Computed values

r²SCAN+rVV10 run on tin oxalate (SnC2O4) [C2/c] finished: E_f = -1.3 eV/atom
PBEsol run on lithium tetrathiophosphate (Li3PS4) [I-42m] finished: E_f = -0.9 eV/atom
r2SCAN run on Ca3SiO [Imma] finished: E_f = -1.6 eV/atom
PET-OMat-S (machine-learned potential) run on Zr4Ir7Ge6 [Im-3m] finished: E_f = -0.8 eV/atom
HSE06 run on La3B2C2As2 [C2/m] (remark: doubtful: it includes the strain energy of another functional's geometry) finished: E_f = -0.6 eV/atom
optB88-vdW run on TaRu2Co [Pmm2] (remark: doubtful: it includes the strain energy of another functional's geometry) finished: E_f = -0.2 eV/atom
r2SCAN run on In4AlP4Sb [Imm2] finished: E_f = -0.4 eV/atom
r2SCAN run on TaNbCr2Mo2 [Imm2] finished: E_f = 0.1 eV/atom
HSE06 run on NbTa2Ge2Si4 [Fmm2] finished: E_f = -0.4 eV/atom
MS2 run on YZrGe [I4/mmm] (remark: doubtful: it includes the strain energy of another functional's geometry) finished: E_f = -0.8 eV/atom
PBEsol run on Co3Cu3Sn2 [Pm] finished: E_f = 0.0 eV/atom
SevenNet-0 (machine-learned potential) run on PbZnTe2 [C2/m] finished: E_f = -0.3 eV/atom
OFR2 run on Ti2VPt [Ama2] (remark: doubtful: it includes the strain energy of another functional's geometry) finished: E_f = -0.6 eV/atom
PBEsol run on TiAg2Pt [P4/mmm] finished: E_f = -0.1 eV/atom
r2SCAN run on Ag2TiBr6 [R-3] (remark: doubtful: it includes the strain energy of another functional's geometry) finished: E_f = -1.0 eV/atom
revTPSS run on NbWMn2 [Fm-3m] finished: E_f = 0.0 eV/atom
HSE06 run on Pb2Ti2O5 [P4/mmm] finished: E_f = -2.1 eV/atom
PET-OMat-S (machine-learned potential) run on SrCd5Se6 [C2/m] finished: E_f = -0.7 eV/atom
PET-MAD-S 1.6 (machine-learned potential) run on Ga2Al2N3Sb [R3m] finished: E_f = -0.6 eV/atom
r2SCAN run on CdHg3ZnSe5 [Imm2] finished: E_f = -0.4 eV/atom
rSCAN run on PdTeSe [Pmn21] (remark: doubtful: it includes the strain energy of another functional's geometry) finished: E_f = -0.3 eV/atom
PBEsol run on La2Au3Al4Ge [P-4m2] finished: E_f = -0.8 eV/atom
SCAN+rVV10 run on LiIn3Sb2Te2 [P-4m2] finished: E_f = -0.4 eV/atom
r²SCAN+SOC run on La2Ir4GaSi3 [P-4m2] finished: E_f = -1.0 eV/atom
LDA run on Pd9InSn2 [P4/mmm] (remark: doubtful: it includes the strain energy of another functional's geometry) finished: E_f = -0.5 eV/atom
N12 run on Ti3Ir2NiIn2Si [Ama2] (remark: doubtful: it includes the strain energy of another functional's geometry) finished: E_f = -0.7 eV/atom
PBEsol run on Lu2Re2C3 [C2/m] finished: E_f = -0.3 eV/atom
HSE06 run on NbIr3Al2 [P4/mmm] (remark: doubtful: it includes the strain energy of another functional's geometry) finished: E_f = -1.1 eV/atom
HSE06 run on W2VO6 [P42/mnm] finished: E_f = -2.2 eV/atom
HSE06 run on MgPbZn2Te4 [Amm2] finished: E_f = -0.5 eV/atom
rev-vdW-DF2 run on TaSn2Pt2S10 [C2/m] finished: E_f = -0.6 eV/atom
HSE06 run on Y3FeAl5 [P-62m] (remark: not the ground state; doubtful) finished: E_f = -0.5 eV/atom